Calculated properties

formula & space group & case & method & remark & result \\
\hline
the aqueous cleavage of the Mo-O bond of MoO2(OH)-OMoO2OH (a cluster model of MoO3) by acetic acid & - & 3 further explicit waters, etchant at 1 mol/L, an alternative to the lowest path found, a path on which the metal first binds the new group & ωB97M-V/C-PCM//B3LYP-D4 & this method missed its lab check; the metal has fewer neighbors than in many solids, so may react far more easily than its film; the metal may hold too few waters; ωB97M-V's barriers on metals are below measured ones; forms with a further bridge, which can be much lower, were left out & largest free energy barrier at 25 °C measured from the reactants or any preceding minimum 65.4 kJ/mol \\
amorphous In-Zn oxide (In:Zn = 5:1) & - & In atom (bonded to 5 O; 3.41 Å from the defect) at interstitial H (charge -1; as a hydroxyl; nearest metals Zn at 2.4 Å, Zn at 2.4 Å, Zn at 2.5 Å, In at 2.5 Å and In at 3.1 Å) & HSE06 on r²SCAN geometries & such values missed their lab check, which had only other elements; a learned potential made the glass; metals trap two of the electrons, and in HSE06 such forms are almost never as stable as charge +1; includes a lasting rearrangement of the glass & QCC C_Q for In-115 -250 MHz \\
amorphous Si2N2O with NH2, OH and NH surface densities of 1.7, 3.4 and 3.4 nm⁻², respectively & - & etch step (*N)(*O)2Si(NH2) + HF(g) + H2O(g) → (*N)(*O)SiF(NH2) + *OH + H2O(g) (HF breaking the Si-O back bond, with H2O as the proton's relay), at the Si that starts bonded to O at 1.63, O at 1.64, N at 1.71 and N at 1.72 Å, whose 1.63 Å bond breaks, 1.18 nm² cell & HSE06-D3(BJ)//r²SCAN+rVV10 & not checked against measurements; a better way to the gas may need less; its edge-sharing tetrahedra may be unusually reactive; one patch of a glass that a learned potential made; one site of one small amorphous model; the surface is metastable, as it has a lower form & desorption energy of the gas-phase product 0.89 eV \\
elementary step HfHCl2* → HfCl2* + H* at the Hf/N-terminated (100) surface of HfN & - & - & harmonic transition-state theory on optB88-vdW//rev-vdW-DF2 & the same calculation in rev-vdW-DF2 missed its lab check on barriers & log10 of the forward rate constant in s⁻¹ at 200 °C 5.7; log10 of the forward rate constant in s⁻¹ at 300 °C 7.0; log10 of the forward rate constant in s⁻¹ at 400 °C 7.9; base-10 logarithm of the per-site reverse rate constant in s⁻¹ at 300 °C and unit coverages 9.1 \\
gaseous Sn(iPr)(NMe2)3 & - & name: tris(dimethylamido)(isopropyl)tin & G0W0@ωB97X-D3(BJ)//ωB97X-D3(BJ) & not checked against measurements & EB of occupied level 8 (numbered from the HOMO, degenerate levels grouped) 12.8 eV; EB of occupied level 9 (numbered from the HOMO, degenerate levels grouped) 13.3 eV; EB of occupied level 10 (numbered from the HOMO, degenerate levels grouped) 13.6 eV; EB of occupied level 11 (numbered from the HOMO, degenerate levels grouped) 14.0 eV; EB of occupied level 12 (numbered from the HOMO, degenerate levels grouped) 14.6 eV; EB of occupied level 13 (numbered from the HOMO, degenerate levels grouped) 14.9 eV \\
O vacancy defect near the interface of an amorphous SiO2 film with a β-Ga2O3(010) substrate & - & 3.7 Å into the β-Ga2O3 from interface 1, at a site bonded to 3 Ga & HSE06 hybrid DFT & one site in one model; shallow levels aren't counted & stable charge state at EF = VBM of β-Ga2O3 2 e; stable charge state at EF = CBM of β-Ga2O3 0.00 e \\
cubic InP & F-43m, #216 & phosphorus recoil atom, bonded to 4 In, 144-atom cell at 0 K, kicked about 3° off [111], 68° from pointing at a bonded neighbour, on a line that passes 2.2 Å from the In atom 4.4 Å ahead, one trajectory after a recoil of 9.09 eV & PBEsol on r²SCAN geometries & not checked against measurements & trajectory's peak potential energy above that of the defect-free crystal 7.14 eV \\
Mg substituting for Al at the Σ5 (310)[001] symmetric tilt grain boundary in θ-CuAl2 & - & one solute atom per 0.91 nm² & r2SCAN meta-GGA & not checked against measurements & lowest segregation energy, referenced to a substitutional site in bulk CuAl2 (negative values favour segregation) -0.41 eV \\
hexagonal La2O3 & P-3m1, #164 & Ge_La-Hf_La pair, charge +2, atom: Ge with 4 O at 1.76 to 1.81 Å, part of the defect & r²SCAN ΔSCF & such values missed their lab check & Ge 2p core-level shift with respect to Ge_La in the +1 charge state 0.02 eV; initial-state Ge 2p binding-energy shift with respect to the Ge_La defect with charge +1 0.02 eV; core-hole screening contribution to the Ge 2p binding-energy shift with respect to substitutional Ge_La with charge +1 0.00 eV \\
gaseous BBr2OCH(CH3)2 & - & - & ωB97X-D3(BJ) & - & dipole moment 3.04 D \\
hydroxylated β-Ga2O3(010), with 5.8 terminal OH and 5.8 bridging OH per nm² & - & reaction O-InCl2* + H2O → O-InCl(OH)* + HCl (co-reactant's ligand exchange; following O-H* + InCl3 → O-InCl2* + HCl; the grafted In is bonded to one O and two OH of the surface), 1.37 nm² cell & r²SCAN+rVV10 & not checked against measurements & adsorption energy prior to reaction, negative for binding -0.91 eV; reaction energy with both reactants and products at infinite separation 0.38 eV; pre-desorption reaction energy, from separated reactants to adsorbed products 0.01 eV; E_des of the gaseous product 0.37 eV \\
amorphous Ga-Zn-O with Ga:Zn = 5:1 & - & O atom (bonded to 3 Ga; 3.21 Å from the defect) at an O vacancy with one H 2.2 Å away (charge -1; as H on metal; the missing O was bonded to 2 Ga and 1 Zn; the metals nearest to the vacant site are Ga at 1.4 Å, Ga at 1.6 Å, Zn at 2.4 Å, Ga at 2.7 Å and Zn at 3.1 Å) & r2SCAN meta-GGA & not checked against measurements; a learned potential made the glass; metals trap two of the electrons; without the cell's charged background, about 0.2 eV higher per unit of positive charge; with the core hole its sign may differ & initial-state O 1s core-level binding energy shift relative to the O average in the defect-free film 0.01 eV; O 1s binding energy shift in the initial-state approximation, relative to the same atom without the defect -0.29 eV \\